First-principles data

H$_2$O(a) → OH(a) + H(a) on Ru(10-15) precovered with 0.6 p-cymene/nm², 1.69 nm² cell, cymene: p-cymene by rev-vdW-DF2 (remark: this method missed its lab check on clean surfaces' barriers; the search may have missed a lower arrangement of the layer) -> intrinsic activation energy of the surface step, from the adsorbed reactant 0.68 eV, E$_a$,rev (from separately adsorbed products) 1.57 eV
reaction IrO(Cp)* → IrO* + (Cp)* on Ir(100) by RPBE//rev-vdW-DF2 (remark: an adsorbate's ring lies on the surface, and has nearly left its metal) -> intrinsic activation energy of the surface step, from the adsorbed reactant 0.27 eV